crystal; symmetry; system; functional; result
Fe8Mn6V3TiSi6; P-3m1; -; r²SCAN; energy of formation -0.36 eV/atom
Zn2MgN2; P-3m1; -; r²SCAN; volume 10.9 Å³/atom
Ga4In6Sc2Bi4O21(001); Cm; -; r²SCAN; surface energy 0.52 J/m2
Mo2RbO4; P1; temperature: 900, bands: hse06, carriers: electrons, doping: 19; AMSET without the carriers' screening of phonons (r²SCAN's bands fitted to HSE06's, with spin-orbit coupling); "Seebeck coefficient with 10¹⁹ electrons per cm³ at 900 K by AMSET -530 μV/K; peak power factor with electrons at 900 K by AMSET 3.3 μW/(cm K²); peak power factor with electrons at 900 K by AMSET along the best axis 9.6 μW/(cm K²); ratio of the best axis's peak power factor with electrons at 900 K by AMSET to the worst axis's at that doping 1000; peak figure of merit with electrons at 900 K for an assumed lattice 0.28"